DFT results

[HSE06-D3(BJ)//r2SCAN+rVV10 with a ωB97M-V cluster correction] α-cristobalite SiO2(101) surface with 4.9 single silanols/nm², etch step (*O)SiF3 + SF4(g) → *OSF3 + SiF4(g) (SF4 breaking the last Si-O back bond; once the site has reacted with 2 HF), 1.63 nm² surface cell (remark: not checked against measurements): pre-reaction adsorption energy (negative = favorable) = -0.49 eV, ΔE (separated reactants → separated products) = 0.22 eV, reaction energy from separated reactants to adsorbed products = -0.05 eV
[rev-vdW-DF2 on r2SCAN+rVV10 geometries] single Fe atom on free-standing ML 1H-WS2 with an in-plane S divacancy, both vacancies in the top face at adjacent sites (remark: the same calculation in r2SCAN+rVV10 missed its lab check): binding energy at the global-minimum site with respect to the free atom, positive if bound = 3.94 eV, transition-state energy relative to the isolated atom, for passage through the sheet = -0.64 eV, most favourable site energy, adatom on the perfect sheet taken as zero = -1.99 eV, energy of the penetration transition state referenced to the adatom on the pristine sheet = 1.31 eV
[RPBE//rev-vdW-DF2] reaction CH2CCHC* → CH2C* + CHC* on Si-terminated PtSi(011) (axes b < a < c) (remark: not checked against measurements; the surface itself rearranges): reaction energy for separately adsorbed reactants and products = 0.66 eV
[LC-ωPBE-D3(BJ)/SMD//B3LYP-D4] the aqueous cleavage of the Si-O bond of Si(CH3)3-OSi(OH)3 (a cluster model of a silylated oxide or low-k film) by H2PO4⁻, 3 further explicit waters, etchant at 1 mol/L, direct path with no adduct (remark: this method missed its lab check; the change with temperature is unreliable): lg(k/s⁻¹) per bond from Eyring theory at 80 °C and c(etchant) = 1 mol/L = -6.1, lg(k/s⁻¹) per bond from Eyring theory at 160 °C and c(etchant) = 1 mol/L = -4.4
[ωB97M-V//ωB97X-D3(BJ)] gas-phase reaction of CuCl with H2 giving the oxidative-addition product CuH2Cl: Eckart tunneling correction factor at 100 °C for the highest transition state on the triplet path = 3.8, Eckart tunneling correction factor at 200 °C for the highest transition state on the triplet path = 2.1, Eckart tunneling correction factor at 300 °C for the highest transition state on the triplet path = 1.7, Eckart tunneling correction factor at 400 °C for the highest transition state on the triplet path = 1.4
[rev-vdW-DF2] C2H4 adsorbed on Ir(211), surface cell area 1.09 nm²: average adsorption energy per adsorbate at a coverage of 0.9 nm⁻² (negative if bound) = -2.01 eV, average adsorption energy per adsorbate at a coverage of 1.8 nm⁻² (negative if bound) = -2.01 eV, average adsorption energy per adsorbate at a coverage of 2.7 nm⁻² (negative if bound) = -2.01 eV, average adsorption energy per adsorbate at a coverage of 3.7 nm⁻² (negative if bound) = -1.85 eV, average adsorption energy per adsorbate at a coverage of 5.5 nm⁻² (negative if bound) = -1.52 eV, average adsorption energy per adsorbate at a coverage of 6.4 nm⁻² (negative if bound) = -1.29 eV
[rev-vdW-DF2//r2SCAN+rVV10] bare Ru(0001) slab, reaction C6H13S* → C6H12 + SH* at a full inhibitor layer of hexanethiol (bound by HexSH → C6H13S* + ½ H2; 5.7 per nm²), 1.57 nm² supercell (remark: r2SCAN+rVV10 missed its lab check on layers' densities and losses; other bonds change too): reaction energy including product desorption = 1.79 eV, E_des of the gaseous product = 0.46 eV
[RPBE//r2SCAN+rVV10] Ge(001)-(2×1)-H surface, reaction BCl3(g) + H* → BCl2* + HCl(g) (exchange with a surface group; the two bonds swap partners) at a surface Ge atom, 2.56 nm² surface cell (remark: not checked against measurements): activation barrier from the adsorbed state = 1.28 eV, transition state energy with respect to the isolated reactants = 1.76 eV, reverse activation energy from the adsorbed products = 0.86 eV, energetic span δE, max(E_j − E_i) with state j after state i, desorption included = 1.76 eV
[r2SCAN+rVV10] amorphous Si3N4 surface with 4.3 NH2 nm⁻² and 4.3 NH nm⁻², MoO2Cl2 adsorbed on a full inhibitor layer of dichlorodimethylsilane (bound by SiMe2Cl2 + H* → SiC2H6Cl* + HCl; 2.6 per nm²), less one molecule per cell,, 1.16 nm² supercell (remark: not checked against measurements; one patch of a glass that a learned potential made; the slab has a lower form): energy of molecular adsorption, with negative values meaning bound = -1.28 eV
[r2SCAN+rVV10] thiophene adsorbed on bare NiAl(110), adsorbed without dissociation, 1.08/nm² (remark: this method missed its lab check): E_ad (negative values indicate attraction to the surface) = -0.73 eV
[ωB97M(2)//PBE0-D3(BJ)] gas-phase reaction Al(CH3CH(CH2)CH3)2(CH3) → Al(CH3CH(CH2)CH3)(CH3)2 + CH3CHCH2 (remark: the same calculation in ωB97M-V missed its lab check on main-group barriers): activation enthalpy of an individual reaction step at 298 K = 154.7 kJ/mol
[HISS] an interstitial N2 molecule in amorphous In-Ga-Zn oxide (In:Ga:Zn = 3:2:1), at a site beside a void where it rests at charge 0 as an N2 molecule, with N bonded to no metal, and N bonded to no metal, Fermi level at the conduction band minimum, against N2 gas (remark: a learned potential made the glass; not checked against measurements; without dispersion; one site in one model): formation energy at charge 0 = 1.69 eV
[r2SCAN] Ca vacancy on the Ca-terminated (010) surface of CrB-type CaSi, bulk-terminated, minimum-surface-energy termination (remark: not checked against measurements; uses lower magnetic states in which it wasn't relaxed): effective attempt frequency ν* (Vineyard) for migration across [001] = 10 THz, magnitude of the imaginary frequency at the saddle point, across [001] = 2.0 THz
[r2SCAN+rVV10//rev-vdW-DF2] the reaction RhF3* → RhF2* + F* on Al/Rh-terminated RhAl(110) (remark: this method puts whole depositions too far uphill): reaction energy for separately adsorbed reactants and products = -0.85 eV
[RPBE//r2SCAN+rVV10] In2O3 (bixbyite), (111) surface, no adsorbates, reaction In* + Ga(CH3)3(g) → [1 Ga in In's place]* + In(CH3)3(g) at a top In atom (originally bonded to 5 O), 1.78 nm² surface cell (remark: not checked against measurements): reaction energy of the conversion = 0.40 eV
[PBEsol ΔSCF on r2SCAN+rVV10 geometries] bare TiN(100), C atom (bonded to H and 2 N; C-N 1.33 to 1.35 Å) of intact adsorbed 1,2,4-triazole, coverage 0.86 per nm² (remark: not checked against measurements): core-level C 1s binding-energy shift (relative to C bonded to H and 2 N in gaseous triazole, 1.32 and 1.36 Å from its heavy neighbours, after adding the adsorbate-free surface's work function) = -2.78 eV
[transition-state theory on ωB97M-V//r2SCAN+rVV10] a-HfO2 (6.7 OH/nm²), reaction O-H* + HfCp(NMe2)3 → O-Hf(C5H5)(NMe2)2* + HNMe2 (HfCp(NMe2)3 = (cyclopentadienyl)tris(dimethylamido)hafnium) at a full inhibitor layer of butyltrihydroxysilane (bound by Si(nBu)(OH)3 + OH* → SiC4H11O3* + H2O; 4.2 per nm²), surface cell area 1.19 nm², p = 10 Pa (remark: not checked against measurements; from a constrained structure, not a true saddle; one patch of a glass that a learned potential made; the reference layer relaxed to a lower form; with estimated vibrations): log10 of the forward rate constant from the adsorbed state (s⁻¹) at 250 °C = -62.6
[r2SCAN] a-InGaZnO4 with interstitial O, charge -2, as an oxide ion, with O bonded to Zn at 1.89 Å, In at 2.07 Å, In at 2.20 Å, In at 2.33 Å (remark: a learned potential made the glass): harmonic frequency of the defect's highest localized mode with the host clamped = 639 cm^-1, net atomic charge of that O from Bader analysis = -1.28 e
[PBE0-D3(BJ)//ωB97X-D3(BJ)] gas-phase dissociative ionization e⁻ + CuCp(NMe3) → Cu(NMe3) + Cp⁺ + 2 e⁻ (remark: not checked against measurements): thermochemical reaction threshold ΔE(0 K) = 11.37 eV
[binary-encounter-Bethe (BEB) theory on Hartree-Fock orbitals with an ωB97M-V threshold] gaseous Ir(dmae)2, name: bis(2-dimethylaminoethoxo)iridium (remark: not checked against measurements; its ionization threshold is unsure; Hartree-Fock's electronic state may differ from DFT's): ionization rate constant K_iz for Maxwellian electrons at T_e = 2 eV = 1.5e-15 m³/s, ionization rate constant K_iz for Maxwellian electrons at T_e = 3 eV = 8.5e-15 m³/s, ionization rate constant K_iz for Maxwellian electrons at T_e = 5 eV = 4.7e-14 m³/s, ionization rate constant K_iz for Maxwellian electrons at T_e = 10 eV = 2.3e-13 m³/s
[CCSD(T)//ωB97X-D3(BJ)] gas-phase dissociation SiH3Me → SiH2Me + H (remark: not checked against measurements): BDE(0 K) = 3.94 eV
[PBEsol ΔSCF on r2SCAN geometries] cubic GaP, Ga_i, charge +1, atom: P with 5 Ga at 2.37 to 2.75 Å, 2.8 Å from the defect (remark: such values missed their lab check, which had only other elements): P 2p binding energy shift with respect to the pristine bulk = 0.37 eV
[rev-vdW-DF2] SiH3SiHSiH3 adsorbed on Ru/Si-terminated CsCl-type RuSi(110) precovered with 1.2 dmbd per nm², 1.7 nm² cell, dmbd: 2,3-dimethylbutadiene (remark: a bond is so stretched that an adsorbate may be little more than its pieces; an adsorbed state may be short-lived): q_Bader(ads) = 0.25 e, adsorption-induced work function change = -0.13 eV, maximum harmonic vibrational wavenumber of the adsorbate = 2091 cm^-1
[ωB97M(2) with measured sublimation enthalpies] the reaction MoO2F2(g) + 3 H2(g) → Mo(s) + 2 H2O(g) + 2 HF(g) (remark: the same calculation in ωB97M-V missed its lab check): ΔH_298K for the reaction = -0.32 eV
[r2SCAN-D4/SMD//B3LYP-D4] transformation of Si(OH)3(OGa(OH)2(H2O)) into Si(OH)4 and GaCl(OH)2(H2O) by reaction with HCl under aqueous conditions, undissociated solutes at 1 mol L⁻¹ in pure water, no explicit solvent molecules (remark: checked against only a few measurements): ΔG of reaction (25 °C) = -52.5 kJ/mol
[r2SCAN+rVV10] Si(100)-(2×1) with every dimer capped by one OH and one H, the OH groups aligned on one side of the row, C atom (in C6H10; bonded to 3 H and C; one of 2 alike) of reacted 3-hexyne (inserted into a surface Si-Si bond), adsorbed at a surface density of 0.85 × 10¹⁴ per cm² (remark: other products may be lower): C–H bond length = 1.09 Å, bonded C–C distance = 1.53 Å, height h above the top non-H atom of the adsorbate-free slab = 2.0 Å
[HSE06] alpha-Al2O3, v_Al, total spin moment of 2 μB in the +1 charge state and 3 μB in the 0 charge state, with a metastable structure in the +1 charge state (remark: may be a broken-symmetry spin state; the spin is unsure; such barriers missed their lab check, and real ones can be far lower): classical hole trapping barrier from configuration-coordinate potential energy curves, defect charge 0 before capture = 0.01 eV, Marcus hole-capture barrier, q = 0 = 0.00 eV
[r2SCAN] H at an interstitial site in amorphous In-Zn oxide (In:Zn = 5:1 at. ratio), averaged over O sites with O–In coordination number 3 (remark: a learned potential made the glass; not checked against measurements): E − ⟨E⟩ over O sites at q = +1 = -0.23 eV
[B2GP-PLYP-D3(BJ)//ωB97X-D3(BJ)] gas-phase dissociation InMe2(NC4H8) → InMe(NC4H8) + CH3, ligand: pyrrolidino (remark: not checked against measurements): BDE(0 K) = 2.66 eV
[r2SCAN] Al0.67Sc0.33N in the sodium chloride structure with Mg occupying 2.08% of the cation positions and O occupying 2.08% of the anion positions, unstressed, disorder represented by a single Al31Sc16MgN47O quasirandom cell (remark: not checked against measurements): unit-cell dimension a = 4.223 Å
[RPBE//rev-vdW-DF2] dissociation of adsorbed CH3CHCH into adsorbed CH2CHCH and H on Si/Ti-terminated C54 TiSi2(131) (a < b < c setting) (remark: not checked against measurements): reaction energy for separately adsorbed reactants and products = 0.13 eV
[HSE06 on r2SCAN+rVV10 geometries] rock salt Al0.67Sc0.33N with Y on 16.7% of the cation sites, stress-free, one quasi-random Al24Sc16Y8N48 cell (remark: the same calculation in r2SCAN+rVV10 missed its lab check): relative energy (wurtzite phase = 0) = 112.3 meV per formula unit